{"compound": "KNa₂BiBr₆", "space_group": "No. 146", "method": "HISS", "computed band gap [eV]": 4.89}
{"compound": "ordered TaVW₀.₅Mo₀.₅", "space_group": "No. 99", "system": "using the Ta₂V₂WCr cell parameters", "method": "r2SCAN+rVV10", "computed band gap [eV]": 0.00}
{"compound": "ordered Ga₁.₅Al₀.₅NSb", "space_group": "No. 160", "method": "r2SCAN meta-GGA", "DOS near E_F (about ±0.2 eV) [states/eV per atom]": 0.269}
{"compound": "Cs₃TaO₂S₂", "space_group": "No. 44", "system": "under 0.5 GPa", "method": "DFT (PBEsol)", "remark": "without LO-TO splitting", "top zone-centre optical mode [1/cm]": 833}
{"compound": "PtAuAg₂", "space_group": "No. 187", "method": "HSE06 hybrid DFT", "DOS near E_F (about ±0.2 eV) [states/eV per atom]": 0.286, "⟨v_F⟩ [10⁵ m/s]": 10.90}
{"compound": "Ge₂C", "space_group": "No. 119", "method": "r2SCAN meta-GGA", "lattice constant a [angstrom]": 3.479, "cell length c [angstrom]": 14.93, "mass density [g cm⁻³]": 5.782, "mean nearest-neighbour (NN) spacing [angstrom]": 2.097}
{"compound": "V2CPb", "space_group": "P63/mmc", "method": "LAK", "computed band gap [eV]": 0.00}
{"compound": "SrCdIn", "space_group": "C2/m", "method": "HSE06 hybrid DFT", "computed band gap [eV]": 0.00}